Simulation summary

Q: What does DD-PBE0 on HSE06 geometries give for a substitutional beryllium dopant (BeC) in carbon in Fd-3m (charge +1, spin 3/2, about Td symmetry, nucleus: C with 3 C at 1.51 Å and 1 Be at 1.70 Å, 1.7 Å from the atom with the most spin, mean of 4 alike)?
A: The isotropic ¹³C hyperfine coupling a is 14.0 MHz, the axial ¹³C hyperfine coupling b (A∥ = a + 2b) is 11.2 MHz and the net spin on the atom (in its Voronoi cell) is 0.274 electrons.

Q: What does PBEsol on HSE06 geometries give for a complex of a phosphorus dopant on a silicon site and a boron dopant on a carbon site (PSi–BC) in 4H-silicon carbide (4H polytype, charge +1, spin 1/2, on the quasi-cubic site of C and the quasi-cubic site of Si, about C1 symmetry, nucleus: C with 4 Si at 1.87 to 1.89 Å, 3.14 Å from the atom with the most spin)?
A: The isotropic ¹³C hyperfine coupling a is 1.51 MHz, the axial ¹³C hyperfine coupling b (A∥ = a + 2b) is 2.82 MHz and the net spin on the atom (in its Voronoi cell) is 0.025 electrons.